[DFT (PBE)] BiTaP2O10 [Pm, no. 6]: avg. NN distance at the P site (2 neighbors) = 1.517 Å